DFT results

* low-density amorphous SiO2 network, one HCl molecule, passing through a ring of 8 Si and 8 O at one periodic cell's bottleneck, centred 2.35 Å from the nearest atom of the undisturbed structure, closest contact 1.83 Å between H of the gas and O of the glass: PBE0-D3(BJ) on r²SCAN+rVV10 geometries (remark: not checked against measurements; the glass is a bond-switching model; the top is approximate, as no saddle converged) energy barrier for permeation from the gas phase to the highest saddle point on the most favourable path through the glass 0.69 eV, diffusion barrier (highest point on the lowest-barrier path through the glass, relative to the lowest-energy site) 1.10 eV